First-principles data

formula	space group	system	functional	substitution energy [eV]
dimagnesium silicate	Cmc2_1	Zr_{Mg} center (4-fold site), substitution level 1/12	DFT-PBEsol	3.5